Calculated properties

formula, case, theory, surface formation energy of the most stable termination of the (011) facet at the upper limit of the carbon chemical potential [J m-2], "(011) work function (most stable termination, C-rich limit) [eV]"
α-Ta2C, "face: (0 1 1), rich: C", PBEsol, 2.82, 4.49